First-principles data

Crystal & Space group & Case & Theory & Remark & Result \\
\hline
gaseous IrH2Cl⁻ & - & doublet, anion of: chlorodihydridoiridium & ωB97X-D3(BJ) & - & harmonic vibrational frequency of mode 1 of 6 (ascending order) 283 1/cm; harmonic vibrational frequency of mode 2 of 6 (ascending order) 284 1/cm; harmonic vibrational frequency of mode 3 of 6 (ascending order) 334 1/cm; harmonic vibrational frequency of mode 4 of 6 (ascending order) 845 1/cm; harmonic vibrational frequency of mode 5 of 6 (ascending order) 2241 1/cm; harmonic vibrational frequency of mode 6 of 6 (ascending order) 2292 1/cm \\
H-terminated Ge(100)-(2×1) (one H per dimer atom) & - & band of the Ge-H stretch of GeH bonded to three Ge (4 modes per cell) at the reacting site after the step Ge-H* + Hf(NEtMe)4 → Ge-Hf(NEtMe)3* + HNEtMe, 1.3 nm² cell & DFT-PBEsol & the product may have lower forms & intensity-weighted centroid of the harmonic frequencies 1970 1/cm \\
elemental silicon & - & pair made of a H interstitial and an Au substitutional, charge +1, C1 symmetry, local vibrational mode: the highest of 2, mainly a stretch of Au-H & DFT (r2SCAN) & a nearby empty level may soften the modes too much & ω$_{harm}$ 1512 1/cm; harmonic vibrational frequency (64-site supercell, single k-point) 1471 1/cm; ω$_{harm}$ (defect H → D) 1073 1/cm \\
CuAu-I ordered InGaAs2 & P-4m2 & C on As's site, In and Ga in alternate (001) planes (the real alloy is mostly random), charge -1, C2v symmetry, local vibrational mode: the 2nd highest of 3 & PBEsol at r2SCAN's lattice & - & harmonic vibrational frequency (64-site supercell, single k-point) 528 1/cm \\
4H-carborundum & - & pair made of an O interstitial and a substitutional B impurity at the C site, 4H polytype, charge +1, Cs symmetry, local vibrational mode: the 2nd highest of 4, an asymmetric Si-B-Si stretch & DFT (r2SCAN) & - & ω$_{harm}$ 1019 1/cm; harmonic LVM frequency for ¹⁰B instead of ¹¹B at the defect B site 1056 1/cm \\
α-cristobalite SiO$_2$(101) with a single-silanol density of 4.9 nm⁻² & - & band of the C-C stretch of CH2 bonded to C and Si (mixed with the rock of CH3 bonded to C; C-C stretch of CH3 bonded to C; the lower in wavenumber of 2 such; one mode per cell) at the reacting site after the step O-H* + Si(nPr)(OMe)3 → O-Si(nPr)(OMe)2* + MeOH, 1.6 nm² cell & DFT-PBEsol & such values missed their lab check in r2SCAN+rVV10; the product may have lower forms & harmonic vibrational wavenumber ν̃ 881 1/cm \\
gallium mononitride & - & pair made of a H interstitial and a substitutional Be impurity at the Ga site, charge 0, C3v symmetry, local vibrational mode: the highest of 5, mainly a stretch of N-H & DFT (r2SCAN) & - & ω$_{harm}$ 3553 1/cm; ω$_{harm}$ (defect H → D) 2587 1/cm; harmonic vibrational frequency with one ¹⁴N atom 1.01 Å from the defect's H replaced by ¹⁵N 3546 1/cm \\
β-Si3N4(0001) with 6.0 NH2 and 6.0 NH per nm² & - & band of the Si-N stretch of NH2 bonded to Hf and Si (mixed with the motion of the slab's own bonds; one mode per cell) at the reacting site after the step N-H* + Hf(NEtMe)4 → N-Hf(NEtMe)3* + HNEtMe, 1.5 nm² cell & r2SCAN+rVV10 & such values missed their lab check in r2SCAN+rVV10; the product may have lower forms & harmonic vibrational wavenumber ν̃ 797 1/cm; harmonic frequency of the deuterated isotopologue (D replacing H) 773 1/cm \\
gaseous CdH2⁺ & - & doublet, cation of: cadmium dihydride & ωB97X-D3(BJ) & - & harmonic vibrational frequency of mode 1 of 3 (ascending order) 258 1/cm; harmonic vibrational frequency of mode 2 of 3 (ascending order) 895 1/cm; harmonic vibrational frequency of mode 3 of 3 (ascending order) 1419 1/cm \\
monoclinic zirconium(IV) oxide & P2$_1$/c & pair made of a substitutional C impurity at the O site and a substitutional C impurity at the O site, charge +4, at a 3-fold site of O, C1 symmetry, local vibrational mode: the 3rd highest of 3 & PBEsol at r2SCAN's lattice & its lab check passed, but had no case like this & ω$_{harm}$ 936 1/cm \\
monoclinic hafnium(IV) oxide & - & substitutional N impurity at the O site, charge +4, at a 3-fold site of O, C1 symmetry, local vibrational mode: the 2nd highest of 2, an asymmetric O-N-O stretch & PBEsol at r2SCAN's lattice & its lab check passed, but had no case like this & ω$_{harm}$ 941 1/cm \\
saturated AlN(10$\bar{1}$0) with one Al–NH$_2$ bond per topmost Al and one N–H bond per topmost N & - & band of the scissor of NH2 bonded to Al (one mode per cell) at the reacting site after the step N-H* + Hf(NEtMe)4 → N-Hf(NEtMe)3* + HNEtMe, 0.9 nm² cell & r2SCAN+rVV10 & noisy force constants; the product may have lower forms & harmonic vibrational wavenumber ν̃ 1559 1/cm; harmonic frequency of the deuterated isotopologue (D replacing H) 1155 1/cm \\
hydroxylated bixbyite In2O3(111), with 3.4 bridging OH per nm² & - & band of the O-H stretch of OH bonded to Hf and In (one mode per cell) at the reacting site after the step O-H* + HfCl4 → O-HfCl3* + HCl, 1.8 nm² cell & r2SCAN+rVV10 & such values missed their lab check in r2SCAN+rVV10; the product may have lower forms & harmonic vibrational wavenumber ν̃ 3760 1/cm; Morse estimate of the anharmonic vibrational wave number 3573 1/cm; harmonic frequency of the deuterated isotopologue (D replacing H) 2736 1/cm \\
beta-gallium sesquioxide & - & pair made of a H interstitial and a substitutional Be impurity at the Ga site, charge 0, at a 4-fold site of Ga, Cs symmetry, local vibrational mode: the 2nd highest of 3, a bend or wag of H across its bond to O & HSE06 at r2SCAN's lattice & - & ω$_{harm}$ 945 1/cm \\
ordered Hf$_{0.5}$Zr$_{0.5}$O$_2$ & Pc & substitutional C impurity at the O site, polar orthorhombic phase, Hf and Zr in alternate (001) planes, charge +2, at a 4-fold site of O, C1 symmetry, local vibrational mode: the 2nd highest of 2, an asymmetric O-C-Zr stretch & DFT (r2SCAN) & its lab check passed, but had no case like this & ω$_{harm}$ 845 1/cm; harmonic frequency with ¹³C substituted for ¹²C at the defect C atom 820 1/cm; harmonic frequency ω with an O atom 1.50 Å away from the defect's C labeled as ¹⁸O instead of ¹⁶O 838 1/cm \\
gaseous B(SH) & - & name: (sulfanyl)boron & ωB97X-D3(BJ) & - & harmonic vibrational frequency of mode 1 of 3 (ascending order) 580 1/cm; harmonic vibrational frequency of mode 2 of 3 (ascending order) 809 1/cm; harmonic vibrational frequency of mode 3 of 3 (ascending order) 2699 1/cm \\